DFT results

compound & space group & theory & minimum optical phonon frequency ω_min at the Γ point (imaginary modes negative) [cm^-1] \\
\hline
hexagonal YSi₂ & - & optB88-vdW & 110.8 \\
MgNbZnNi & F4̄3m, No. 216 & DFT (LDA) & 127.5 \\